When CoRuP4 in P2/m is calculated with r2SCAN, the elastic constant C46 is -9.9 GPa.
When Bi2(SO4)3 in C2/c is calculated with r2SCAN, the elastic constant C44 is 25.7 GPa, the elastic constant C55 is 32.5 GPa, the elastic constant C66 is 18.2 GPa, the elastic constant C15 is -0.8 GPa, the elastic constant C25 is 4.9 GPa and the elastic constant C35 is 3.0 GPa.
We ran r2SCAN on Y4SiAsS2 in P2/m and found that its elastic constant C11 is 149 GPa, its elastic constant C12 is 41.8 GPa, its elastic constant C13 is 50.7 GPa, its elastic constant C22 is 152 GPa, its elastic constant C23 is 53.8 GPa and its elastic constant C33 is 143 GPa.
When Ba8Sb4OF2 in I4/mmm is calculated with r²SCAN+rVV10, the elastic constant C11 is 73.3 GPa, the elastic constant C12 is 27.1 GPa, the elastic constant C13 is 20.0 GPa, the elastic constant C33 is 79.8 GPa, the elastic constant C44 is 17.2 GPa and the elastic constant C66 is 28.2 GPa.